{"compound": "HfNi4Al3", "space_group": "P4/mmm", "system": "neutral Hf vacancy defect (VHf), 32-atom cell", "method": "r2SCAN+SOC", "density of states within about 0.4 eV of the Fermi level [states/eV per atom]": 0.558}
{"compound": "Hf2Ir5Pt", "space_group": "Pbam", "system": "neutral H at an interstitial site (H_{i}), 32-atom cell", "method": "DFT-HSE06", "density of states within about 0.4 eV of the Fermi level [states/eV per atom]": 0.312}
{"compound": "TiTa5W6", "space_group": "Immm", "method": "HISS", "density of states within about 0.4 eV of the Fermi level [states/eV per atom]": 0.742}
{"compound": "NbC", "space_group": "P-6m2", "method": "DFT (LDA)", "density of states within about 0.4 eV of the Fermi level [states/eV per atom]": 0.769}
{"compound": "CuMnNiGeO6", "space_group": "R3", "method": "DFT-PBEsol", "remark": "not the ground state", "density of states within about 0.4 eV of the Fermi level [states/eV per atom]": 0.431, "spin polarisation near the Fermi level [%]": 52.61, "largest spin moment on one atom [μB]": 2.372}
{"compound": "hexagonal Mn3Ga", "system": "Co incorporated on the Ga sublattice (CoGa), 1 in 6", "method": "DFT-PBEsol", "remark": "not the ground state; doubtful: the cells may be in different spin or electronic states, so their differences needn't come from the stated change", "density of states within about 0.4 eV of the Fermi level [states/eV per atom]": 1.193, "spin polarisation near the Fermi level [%]": 2.55, "net spin moment of the cell [μB]": 4.143, "largest spin moment on one atom [μB]": 1.877}
{"compound": "Ti5Nb5Mo2", "space_group": "C2/m", "system": "neutral Ti vacancy defect (VTi) (next to 3 Mo, 8 Nb and 3 Ti), 36-atom cell", "method": "DFT-PBEsol", "density of states within about 0.4 eV of the Fermi level [states/eV per atom]": 1.368}
{"compound": "TiNbAl2", "space_group": "P4/mmm", "system": "Hf substituting for Nb, 1 in 8", "method": "HISS+SOC", "density of states within about 0.4 eV of the Fermi level [states/eV per atom]": 0.406}
{"compound": "B6N3P2As", "space_group": "P3m1", "system": "neutral As vacancy defect (VAs), 48-atom cell", "method": "GFN1-xTB (tight binding)", "density of states within about 0.4 eV of the Fermi level [states/eV per atom]": 0.071}
{"compound": "2H-NbS2", "space_group": "P63/mmc", "system": "Ni substituting for Nb, 1 in 8", "method": "HSE06+D3(BJ)", "remark": "doubtful: the cells may differ in a second way, such as a distortion that only some of them made, so their differences needn't come from the stated change", "density of states within about 0.4 eV of the Fermi level [states/eV per atom]": 0.332}
{"compound": "tantalum digermanide", "space_group": "P3112", "system": "neutral Ta vacancy defect (VTa), 27-atom cell", "method": "DFT-r2SCAN", "density of states within about 0.4 eV of the Fermi level [states/eV per atom]": 0.309}
{"compound": "A15 triniobium germanide", "space_group": "Pm-3n", "system": "Mn incorporated on the Nb sublattice (MnNb), 1 in 24", "method": "r2SCAN+rVV10", "density of states within about 0.4 eV of the Fermi level [states/eV per atom]": 0.940, "spin polarisation near the Fermi level [%]": -9.45, "net spin moment of the cell [μB]": 3.48, "largest spin moment on one atom [μB]": 3.295}
{"compound": "PtPd3", "space_group": "P-6m2", "system": "Ga incorporated on the Pt sublattice (GaPt), 1 in 9", "method": "HSE12s", "density of states within about 0.4 eV of the Fermi level [states/eV per atom]": 1.138}
{"compound": "Sc5Sb4Se", "space_group": "Immm", "method": "r2SCAN+SOC", "density of states within about 0.4 eV of the Fermi level [states/eV per atom]": 0.291}
{"compound": "TaW2MoP4", "space_group": "P3m1", "system": "Zr substituting for W (site 1 of 2), 1 in 8", "method": "DFT-HSE06", "density of states within about 0.4 eV of the Fermi level [states/eV per atom]": 0.315}
{"compound": "Sc4IrCu2Al", "space_group": "R-3m", "system": "Zn incorporated on the Cu sublattice (ZnCu), 1 in 8", "method": "DFT-HSE06", "density of states within about 0.4 eV of the Fermi level [states/eV per atom]": 0.474}